First-principles data

InGaZnO₄ in a low-density amorphous state at 5.24 g/cm³, O atom (of a hydroxyl; neighbours Ga at 1.84 Å (which has 4 O), Zn at 2.00 Å (4 O); H at 0.982 Å; 0.98 Å from the defect) at interstitial H (charge +1; as a hydroxyl; nearest metals Ga at 2.3 Å, Zn at 2.6 Å, Zn at 2.8 Å, Ga at 3.3 Å and In at 3.5 Å) by LAK on r²SCAN geometries (remark: such values missed their lab check; a learned potential made the glass) -> C_Q(¹⁷O) 7.27 MHz, EFG asymmetry parameter η 0.60